Calculated properties

Formula	Space group	Method	Formation energy [eV/atom]
SrHf2TiN4	R-3m	r2SCAN	-1.7
monoclinic La15MoO16Se3S8Cl	Pm, No. 6	r2SCAN	-3.0